Computed values

Within GGA-PBEsol, Cd2SeS [P3m1] (superlattice period 2 + 2) is found to have an orientation-averaged phonon thermal conductivity at 300 K of 6.753 W/m·K, a lattice thermal conductivity κ⊥ (normal to c) at 300 K of 7.088 W/m·K, a lattice thermal conductivity in the c direction at 300 K of 6.084 W/m·K and a direction-averaged lattice contribution to the thermal conductivity at 300 K with every element isotopically pure of 6.947 W/m·K.